Simulation summary

PET-MAD-S 1.6 (machine-learned potential) predicts that RhIrO$_4$ in Cmmm (biaxially strained by +2% in the (100) plane) has an average volume per atom of 11 A^3/atom. PET-OMat-S (machine-learned potential) predicts that B2 IrAl has an average volume per atom of 14 A^3/atom.